Simulation summary

alpha-quartz SiO2 in P3221, C on Si's site next to a vacancy of O, charge +1, spin 1/2, about C1 symmetry, nucleus: O with 2 Si at 1.61 to 1.62 Å, 1.62 Å from the atom with the most spin by PBEsol on HSE06 geometries (remark: this charge is never the stable one) → ¹⁷O Fermi contact term -48.3 MHz, uniaxial hyperfine constant b of the oxygen-17 nucleus (A∥ = a + 2b) -12.8 MHz, ¹⁷O quadrupole coupling constant -4.93 MHz, atomic spin population (Voronoi partitioning) 0.080 electrons
α-Al2O3 in R-3c, Mg on Al's site, charge 0, spin 1/2, about C1 symmetry, nucleus: O with 3 Al at 1.87 to 2.05 Å and 1 Mg at 2.34 Å, with the most spin by DD-PBE0 on HSE06 geometries → ¹⁷O Fermi contact term -56.5 MHz, uniaxial hyperfine constant b of the oxygen-17 nucleus (A∥ = a + 2b) -117 MHz, ¹⁷O quadrupole coupling constant -13.0 MHz, atomic spin population (Voronoi partitioning) 0.755 electrons
monoclinic hafnium oxide in P2_1/c, zirconium substitutional on hafnium, charge -1, spin 1/2, about C1 symmetry, nucleus: O with 3 Hf at 2.12 to 2.24 Å and 1 Zr at 2.25 Å, 2.25 Å from the atom with the most spin by DD-PBE0 on HSE06 geometries → ¹⁷O Fermi contact term 0.53 MHz, uniaxial hyperfine constant b of the oxygen-17 nucleus (A∥ = a + 2b) -5.84 MHz, atomic spin population (Voronoi partitioning) 0.072 electrons